First-principles data

the aqueous oxidation of the Si-H bond of Si(SiH3)2(OH)-H (a cluster model of silicon) by H2O2 with HCl (3 further explicit waters, etchant at 1 mol/L, its parts already together, multistep oxidation) was studied in ωB97M-V/C-PCM//B3LYP-D4 (remark: this method missed its lab check), where its relative free energy of the product complex (PC) at 25 °C, with the sum of the isolated reactants set to zero equals -429.6 kJ mol⁻¹.
Si-Si scission by F⁻(aq) (Si model cluster: Si(OH)3-SiH2SiH3) (3 additional explicit water molecules, 1 M etchant, associative mechanism) was studied in PBE0-D3(BJ)/SMD//B3LYP-D4 (remark: this method missed its lab check), where its relative free energy of the product complex (PC) at 25 °C, with the sum of the isolated reactants set to zero equals -65.7 kJ mol⁻¹.
the aqueous cleavage of the Ti-O bond of Ti(OH)3-OTi(OH)3 (a cluster model of TiO2) by HF2⁻ (2 further explicit waters, etchant at 1 mol/L, a path on which the metal first binds the new group) was studied in PBE0-D3(BJ)/SMD//B3LYP-D4 (remark: this method missed its lab check; includes the metal's uptake of water; the metal may hold too few waters; forms with a further bridge, which can be much lower, were left out), where its relative free energy of the product complex (PC) at 25 °C, with the sum of the isolated reactants set to zero equals -10.7 kJ mol⁻¹.
the aqueous-phase attack of the HF2⁻ ion that cleaves the Si–N bond of Si(OH)3-NH2 (a cluster representing silicon nitride) (etchant 1 mol dm⁻³, 1 additional explicit solvent water, associative mechanism) was studied in LC-ωPBE-D3(BJ)/SMD//B3LYP-D4 (remark: this method missed its lab check; with so few waters the separated reactants lie too high, so the etchant seems too reactive), where its relative free energy of the product complex (PC) at 25 °C, with the sum of the isolated reactants set to zero equals -35.8 kJ mol⁻¹.
Ta–O bond cleavage in TaO(OH)2-OTaO(OH)2 (a cluster model of Ta2O5) by HF together with H3O⁺ in aqueous solution (3 additional explicit water molecules, 1 M preassociated etchant, incoming ligand binds to the metal first) was studied in r2SCAN-D4/SMD//B3LYP-D4 (remark: this method missed its lab check; includes the metal's uptake of water; the metal may hold too few waters; forms with a further bridge, which can be much lower, were left out), where its relative free energy of the product complex (PC) at 25 °C, with the sum of the isolated reactants set to zero equals -118.7 kJ mol⁻¹.
the aqueous cleavage of the Mo-O bond of MoO2(OH)-OMoO2OH (a cluster model of MoO3) by HF (6 further explicit waters, etchant at 1 mol/L, a path on which the metal first binds the new group) was studied in ωB97M-V/C-PCM//B3LYP-D4 (remark: this method missed its lab check; includes the metal's uptake of water; the metal may hold too few waters; forms with a further bridge, which can be much lower, were left out), where its relative free energy of the product complex (PC) at 25 °C, with the sum of the isolated reactants set to zero equals -17.3 kJ mol⁻¹.
Within PBE0-D3(BJ)/SMD//B3LYP-D4, the aqueous cleavage of the Hf-N bond of HfF3-NHHf(OH)3 (a cluster model of the oxidised surface of a nitride of Hf) by HF2⁻ (3 further explicit waters, etchant at 1 mol/L, a path on which the metal first binds the new group) (remark: this method missed its lab check; includes the metal's uptake of water; the metal may hold too few waters; forms with a further bridge, which can be much lower, were left out) is found to have a relative free energy of the product complex (PC) at 25 °C, with the sum of the isolated reactants set to zero of -298.2 kJ mol⁻¹.
Si–O bond cleavage in SiF3-OSiH3 (a cluster model of SiO2) by F⁻ in aqueous solution (2 additional explicit water molecules, 1 M etchant, associative mechanism) was studied in DLPNO-CCSD(T)/CBS//B3LYP-D4 plus ωB97M-V/SMD solvation (remark: this method missed its lab check), where its relative free energy of the product complex (PC) at 25 °C, with the sum of the isolated reactants set to zero equals -33.7 kJ mol⁻¹.
Within LC-ωPBE-D3(BJ)/SMD//B3LYP-D4, the reaction of HF with Sn(OH)3–OSn(OH)3 (model compound for SnO2) that cleaves the Sn–O linkage in aqueous solution (1 additional explicit water molecule(s), 1 M etchant, pathway starting with coordination of the new group to the metal) (remark: this method missed its lab check; includes the metal's uptake of water; the metal may hold too few waters; forms with a further bridge, which can be much lower, were left out) is found to have a relative free energy of the product complex (PC) at 25 °C, with the sum of the isolated reactants set to zero of -31.9 kJ mol⁻¹.
Within ωB97M-V/C-PCM//B3LYP-D4, acid hydrolysis of the B-O bond in BF2-OSi(OH)3 (a borosilicate glass cluster model) with H3O⁺ in aqueous solution (3 additional explicit water molecules, 1 M etchant, associative mechanism) (remark: this method missed its lab check) is found to have a relative free energy of the product complex (PC) at 25 °C, with the sum of the isolated reactants set to zero of 17.8 kJ mol⁻¹.
Ge–O bond rupture upon HF2⁻ attack on the Ge-silicate model compound GeF3-OSi(OH)3 in aqueous media (3 additional explicit water molecules, 1 M etchant, associative mechanism) was studied in PBE0-D3(BJ)/SMD//B3LYP-D4 (remark: this method missed its lab check), where its relative free energy of the product complex (PC) at 25 °C, with the sum of the isolated reactants set to zero equals -87.7 kJ mol⁻¹.
Within r2SCAN-D4/SMD//B3LYP-D4, H3O⁺-mediated Si–O bond hydrolysis in Si(OH)F2–OSiH3 (SiO2 cluster model) in aqueous solution (etchant 1 mol dm⁻³, 1 additional explicit solvent water, associative mechanism) (remark: this method missed its lab check; with so few waters the separated reactants lie too high, so the etchant seems too reactive) is found to have a relative free energy of the product complex (PC) at 25 °C, with the sum of the isolated reactants set to zero of 50.8 kJ mol⁻¹.
Within ωB97M-V/SMD//B3LYP-D4, the Si-N cleavage reaction in the SiN_x wet etch by aqueous H3PO4 (model cluster SiF3-N(SiH3)2) (6 additional explicit water molecules, 1 M etchant, associative mechanism) (remark: this method missed its lab check) is found to have a relative free energy of the product complex (PC) at 25 °C, with the sum of the isolated reactants set to zero of -7.6 kJ mol⁻¹.